Task: estimate the r²SCAN and r²SCAN+rVV10 result for Ba8Bi4OF2 [I4/mmm] (remark: has imaginary modes).
Answer: electronic permittivity 8.28, refractive index 2.88, birefringence 0.169, reflectance below the gap 0.234, electronic polarisability 88.6 Å³ per formula unit and highest polar longitudinal frequency 281 cm-1

Task: estimate the DFT (r2SCAN) result for YBi2ScO6 [R3].
Answer: electronic permittivity 5.17, ionic permittivity 25.2, refractive index 2.27, birefringence 0.053, reflectance below the gap 0.151 and electronic polarisability 20.6 Å³ per formula unit

Task: estimate the hybrid DFT (HSE06) result for glaserite-type K3ErV2O8 [P-3m1].
Answer: electronic permittivity 3.04, refractive index 1.74, birefringence 0.000, reflectance below the gap 0.073 and electronic polarisability 21.8 Å³ per formula unit

Q: What does hybrid DFT (HSE06) give for RbTi2(PO4)3 [R-3c]?
A: The electronic permittivity is 3.32, the refractive index is 1.82, the birefringence is 0.042, the reflectance below the gap is 0.085 and the electronic polarisability is 24.7 Å³ per formula unit.

Q: What does hybrid DFT (HSE06) give for FeC6N6H4 [P21/c]?
A: The electronic permittivity is 2.65, the refractive index is 1.63, the birefringence is 0.055, the reflectance below the gap is 0.057 and the electronic polarisability is 18.7 Å³ per formula unit.

Q: What does hybrid DFT (HSE06) give for MoBr3 [P63/mcm]?
A: The electronic permittivity is 4.26, the refractive index is 2.06, the birefringence is 0.474, the reflectance below the gap is 0.121 and the electronic polarisability is 14.9 Å³ per formula unit.

Q: What does r²SCAN and HSE06 give for CuZn2WO6 [P1]?
A: The electronic permittivity is 4.73, the ionic permittivity is 24.1, the refractive index is 2.18, the birefringence is 0.152, the reflectance below the gap is 0.137 and the electronic polarisability is 14.6 Å³ per formula unit.

Q: What does r²SCAN and r²SCAN+rVV10 give for Sn(BF4)2 [C2/m] (remark: has imaginary modes)?
A: The electronic permittivity is 2.41, the refractive index is 1.55, the birefringence is 0.051, the reflectance below the gap is 0.047, the electronic polarisability is 9.76 Å³ per formula unit and the highest polar longitudinal frequency is 1199 cm-1.

Q: What does DFT (r2SCAN) give for Pr2O2(CN2) [P-3m1]?
A: The electronic permittivity is 3.93, the ionic permittivity is 7.29, the refractive index is 1.98, the birefringence is 0.275, the reflectance below the gap is 0.108 and the electronic polarisability is 13.4 Å³ per formula unit.

Q: What does DFT (r2SCAN) give for V2MoO8 [C2/m] (remark: has imaginary modes)?
A: The electronic permittivity is 7.84, the refractive index is 2.80, the birefringence is 0.118, the reflectance below the gap is 0.224, the electronic polarisability is 22.8 Å³ per formula unit and the highest polar longitudinal frequency is 1037 cm-1.

Task: estimate the DFT (r2SCAN) result for YWB4 [Pbam].
Answer: electronic permittivity 29.1, ionic permittivity 5.83, refractive index 5.40, birefringence 0.479, reflectance below the gap 0.473 and electronic polarisability 13.7 Å³ per formula unit

Q: What does DFT (r2SCAN) give for Zr7O11N2 [P1]?
A: The electronic permittivity is 5.54, the ionic permittivity is 25.6, the refractive index is 2.35, the birefringence is 0.023, the reflectance below the gap is 0.163 and the electronic polarisability is 33.8 Å³ per formula unit.